Compound, Case, Functional, Remark, log₁₀ of the forward reaction rate (s⁻¹) including zero-point energy at 125 °C, log₁₀ of the forward reaction rate (s⁻¹) including zero-point energy at 400 °C, Zero-point-corrected log10 of the reverse reaction rate in s⁻¹ at 125 °C, Zero-point-corrected log10 of the reverse reaction rate in s⁻¹ at 400 °C
a Si dangling bond (backed by two O and one Si) near the interface of SiO2 on Si(111), "1.4 Å into the amorphous SiO2 from interface 1, total charge -1, reaction: Si-H + H in a bond of the channel → bare Si + H2", HISS + transition-state theory with a kT/h prefactor, one path at one site in one model; the bonds that change differ from those named; a lower spin state wasn't relaxed; the same calculation in HSE06 missed its lab check, -10.2, -0.5, 8.1, 10.3
Ga DB backed by three N atoms near the interface of SiO2 with the polar faces of Al0.25Ga0.75N, "0.6 Å into the Al0.25Ga0.75N from interface 1, the metal face, (0001), of Al0.25Ga0.75N against SiO2, total charge 0, reaction: among the atoms of Ga-H + NH3, a step that breaks Ga-H, Ga-O and N-H and forms Al-N, Al-H, Ga-O and H-H", HISS + transition-state theory with a kT/h prefactor, one path at one site in one model; a more direct path may be much lower; the H2 is bound to the site; not checked against measurements, -12.0, -1.6, 4.1, 7.9
regular Si–O bond in the interfacial region of HfSiO4 on Si(001), "0.1 Å into the Si from interface 1, the upper (001) face of Si against HfSiO4, total charge 0, reaction: among the atoms of Si-O + H2O, a step that breaks O-H and forms Si-O and O-H", RPBE + transition-state theory with a kT/h prefactor, one path at one site in one model; a more direct path may be much lower; not checked against measurements, -7.9, 0.8, 5.9, 9.0